We ran HSE on SrRh2As2 (space group I4/mmm) and found that its density of electronic states g(E) within roughly 0.2 eV on either side of the Fermi level is 0.358 states/eV per atom.

We ran PET-OMAD-S+D3(BJ) (machine-learned potential) on CsKRb2Te2 (space group P-3m1) and found that its lowest zone-center optical phonon frequency (negative if imaginary) is 49.81 cm⁻¹.

We ran rVV10 on monoclinic SnGe2Se6 (space group C2/m, monoclinic) (in the SnPt2Se6 lattice) (remark: without LO-TO splitting) and found that its top zone-centre optical mode is 233 cm⁻¹.

We ran r²SCAN on tetragonal TiPt2Cu (space group I4/mmm, tetragonal) and found that its heat of formation is -0.83 eV per atom.